With r2SCAN meta-GGA, we obtain for Ba2Ga7Si (space group P-4m2, tetragonal) a plasma energy of 5.01 eV, a root-mean-square Fermi velocity of 9.37 ×10⁵ m/s, a ρλ of 19.5 ×10⁻¹⁶ Ω m², an ωp,min of 1.81 eV, a largest intraband plasma frequency of 6.00 eV and a ρ × λ (best axis) of 13.9 ×10⁻¹⁶ Ω m².
Calculations on LaGe3 (space group R-3m, rhombohedral) with r2SCAN meta-GGA yield an absorptive part of the interband relative permittivity at 0.5 eV of 126, an absorptive part of the interband relative permittivity at 0.75 eV of 84, an absorptive part of the interband relative permittivity at 1 eV of 49, an absorptive part of the interband relative permittivity at 1.25 eV of 32, an absorptive part of the interband relative permittivity at 1.5 eV of 23 and an absorptive part of the interband relative permittivity at 2 eV of 19.